First-principles data

r2SCAN-D4//ωB97X-D3(BJ) gives the gas-phase protolysis WH2Cp2 + CH3OH → WH(CH3O)Cp2 + H2 (remark: the same calculation in ωB97M-V missed its lab check on transition metals' reaction enthalpies) a reaction enthalpy at 298 K of 0.9 kJ/mol.
r2SCAN-D4//PBE0-D3(BJ) predicts that the gas-phase reaction Pb(NEtMe)4 → PbH(NEtMe)3 + MeN=CHMe (remark: not checked against measurements) has a reaction enthalpy at 298 K of 57.7 kJ/mol.
ωB97M(2)//PBE0-D3(BJ) predicts that the gas-phase reaction Nb(CH3)3Cl2 → Nb(CH2)(CH3)Cl2 + CH4 (remark: not checked against measurements) has a reaction enthalpy at 298 K of 23.8 kJ/mol.
ωB97M(2)//PBE0-D3(BJ) gives the gas-phase reaction Ru(EtCp)Et(CO)2 + NH3 → RuEt(NH2)(CO)2 + EtCpH (remark: not checked against measurements) a reaction enthalpy at 298 K of 233.8 kJ/mol.
PBE0-D3(BJ)//ωB97X-D3(BJ) predicts that the gas-phase formation of SiH(CH3)3 and AlH2(CH3) from Si(CH3)4 and AlH3 via ligand exchange (remark: not checked against measurements) has a reaction enthalpy at 298 K of 1.5 kJ/mol.
CCSD(T)//ωB97X-D3(BJ) gives the gas-phase reaction WF6 + Si(OCH3)(OSiH3)3 → W(CH3O)F5 + SiF(OSiH3)3 (second reactant: a molecular model of a methoxy group; surface modeled: silica) (remark: not checked against measurements) a reaction enthalpy at 298 K of -60.1 kJ/mol.
r2SCAN-D4//ωB97X-D3(BJ) predicts that the gas-phase conversion of ZnCl2 to Zn(SiCl3)Cl via silylation by SiHCl3 with release of HCl (remark: not checked against measurements) has a reaction enthalpy at 298 K of 87.3 kJ/mol.
PW6B95-D3(BJ)//ωB97X-D3(BJ) predicts that the gas-phase protolysis WH2Cp2 + HI → WHCp2I + H2 (remark: the same calculation in ωB97M-V missed its lab check on transition metals' reaction enthalpies) has a reaction enthalpy at 298 K of -81.7 kJ/mol.
PBE0-D3(BJ) gives the gas-phase reaction Si(OH)(OtBu)3 + H2O → Si(OH)2(OtBu)2 + tBuOH (remark: not checked against measurements) a reaction enthalpy at 298 K of 5.4 kJ/mol and a reaction entropy at 298 K and 1 bar of 35 J/(mol K).
PBE0-D3(BJ) gives the gas-phase reaction Ir(EtCp)(CO)2 → Ir(EtCp)(CO) + CO (remark: not checked against measurements; a ground state's spin is unsure) a reaction enthalpy at 298 K of 297.4 kJ/mol and a reaction entropy at 298 K and 1 bar of 171 J/(mol K).
ωB97M-V//PBE0-D3(BJ) predicts that the gas-phase reaction W(NEt2)6 → W(NHEt)(NEt2)5 + C2H4 (remark: not checked against measurements) has a reaction enthalpy at 298 K of 41.6 kJ/mol, a Gibbs energy of reaction at 298 K and 1 bar of -15 kJ/mol, a Gibbs energy of reaction at 500 K and 1 bar of -54 kJ/mol and a Gibbs energy of reaction at 700 K and 1 bar of -93 kJ/mol.
r2SCAN-D4//PBE0-D3(BJ) predicts that the gas-phase reaction SiH2(NMe2)2 → SiH(NMe2) + HNMe2 (remark: not checked against measurements) has a reaction enthalpy at 298 K of 217.7 kJ/mol.
CCSD(T)//PBE0-D3(BJ) gives the gas-phase reaction Si(iBu)F3 → SiHF3 + Me2C=CH2 (remark: not checked against measurements) a reaction enthalpy at 298 K of 118.9 kJ/mol.
r2SCAN-D4//ωB97X-D3(BJ) predicts that the gas-phase ligand exchange TiCl4 + AlH3 → TiHCl3 + AlH2Cl (remark: not checked against measurements) has a reaction enthalpy at 298 K of 19.5 kJ/mol.
CCSD(T)//PBE0-D3(BJ) gives the gas-phase reaction IrF3 + NH3 → IrF2(NH2) + HF (remark: not checked against measurements; a ground state's spin is unsure; the program warned about an electronic state) a reaction enthalpy at 298 K of -91.7 kJ/mol.
PW6B95-D3(BJ)//ωB97X-D3(BJ) gives the gas-phase reaction Mo(CO)5 + B(OH)(OSiH3)2 → MoH(OB(OSiH3)2)(CO)5 (second reactant: a molecular model of boron's hydroxyl; surface modeled: silica) (remark: not checked against measurements; the product's new H bridges the metal and a ligand's carbon) a reaction enthalpy at 298 K of 32.1 kJ/mol.
PBE0-D3(BJ) gives the gas-phase reaction Ru(EtCp)2 → Ru(EtCp) + EtCp (remark: not checked against measurements) a reaction enthalpy at 298 K of 571.4 kJ/mol and a reaction entropy at 298 K and 1 bar of 237 J/(mol K).
PBE0-D3(BJ)//ωB97X-D3(BJ) gives the gas-phase abstraction Pt(CH3)2(CO)2 + H → Pt(CH2)(CH3)(CO)2 + H2 (remark: the same calculation in ωB97M-V missed its lab check on transition metals' reaction enthalpies) a reaction enthalpy at 298 K of -20.8 kJ/mol.
r2SCAN-D4//PBE0-D3(BJ) gives the gas-phase reaction BMe2Et → BHMe2 + C2H4 (remark: not checked against measurements) a reaction enthalpy at 298 K of 144.7 kJ/mol.
PBE0-D3(BJ)//ωB97X-D3(BJ) predicts that the gas-phase ligand exchange Si(CH3)3(N(CH3)2) + BH3 → SiH(CH3)2(N(CH3)2) + BH2CH3 (remark: not checked against measurements) has a reaction enthalpy at 298 K of -12.2 kJ/mol.
ωB97M-V//PBE0-D3(BJ) predicts that the gas-phase reaction SeF2 + NH3 → SeF(NH2) + HF (remark: not checked against measurements) has a reaction enthalpy at 298 K of -49.0 kJ/mol, a Gibbs energy of reaction at 298 K and 1 bar of -47 kJ/mol, a Gibbs energy of reaction at 500 K and 1 bar of -46 kJ/mol and a Gibbs energy of reaction at 700 K and 1 bar of -46 kJ/mol.
ωB97M(2)//PBE0-D3(BJ) gives the gas-phase reaction CH3NCHC(CH2)OH → CH2CCHNCH2 + H2O (remark: not checked against measurements) a reaction enthalpy at 298 K of 153.9 kJ/mol.
PW6B95-D3(BJ)//ωB97X-D3(BJ) predicts that the gas-phase silylation GeCl4 + SiH2Cl2 → GeCl3SiHCl2 + HCl (remark: not checked against measurements) has a reaction enthalpy at 298 K of 42.4 kJ/mol.
r2SCAN-D4//ωB97X-D3(BJ) predicts that the gas-phase addition RuO4 + CH3OH → RuO3(CH3O)(OH) (remark: not checked against measurements; a species has a lower, rearranged form) has a reaction enthalpy at 298 K of 61.8 kJ/mol.